DFT results

| compound | space group | case | theory | remark | specific surface energy [J/m2] |
|---|---|---|---|---|---|
| trigonal Cs1 Sn6 Te8 | P-3, no. 147 | (31-40) face | r2SCAN+rVV10 | - | 0.34 |
| orthorhombic Ca3 N3 V1 | Cmcm, no. 63 | (131) face | r2SCAN | - | 1.18 |
| La3Mg7Tl4 | C2/m | (001) surface | r2SCAN | - | 0.85 |
| LiZn3Ga | P21/m | (10-2) surface | r2SCAN | perhaps lowered by a distortion | 0.67 |
| monoclinic ordered Ta0.3Nb0.7 | C2/m, no. 12 | (100) face | r2SCAN | - | 2.64 |
| Sr2Rh12Si7 | P-6 | (21-31) surface | r2SCAN | - | 1.79 |
| orthorhombic B3 Nb1 W1 | Cmcm, no. 63 | (101) face | r2SCAN | - | 2.31 |
| orthorhombic ordered Hf0.125Zr0.875 | Immm, no. 71 | (103) face | r2SCAN | - | 1.75 |
| monoclinic B2 Er2 Na2 O10 Se1 | P21/c, no. 14 | (102) face | r2SCAN | - | 0.92 |
| Sc3Ge2S | Immm | (103) surface | r2SCAN | - | 0.85 |
| Mn4Fe2Ga3 | C2/m | (310) surface | r2SCAN | - | 1.48 |
| cubic Bi12 O20 Si1 | I23, no. 197 | (110) face | r2SCAN | - | 0.56 |